Computed values

Task: estimate the PBEsol result for NbPO5 in P4/nmm.
Answer: formation energy from the elements -2.6 eV per atom